DFT results

Compound & System & Functional & Remark & Net s spin on the atom (in its PAW sphere) [electrons] & Net p spin on the atom (in its PAW sphere) [electrons] & Net d spin on the atom (in its PAW sphere) [electrons] \\
\hline
low-density amorphous InGaZnO₄ (4.75 g/cm³) & In atom (neighbours O at 1.99, 2.03, 2.07 and 2.15 Å; nearest metal Ga at 2.90 Å; 4.58 Å from the defect) at an O vacancy (charge +1; the missing O was bonded to 1 In, 1 Ga and 1 Zn; nearest metals Zn at 1.9 Å, In at 2.1 Å, Ga at 2.1 Å, Ga at 3.1 Å and Zn at 3.7 Å) & LAK on r2SCAN geometries & a learned potential made the glass; this form is never the stable one in HSE06 & 0.001 & 0.001 & 0.001 \\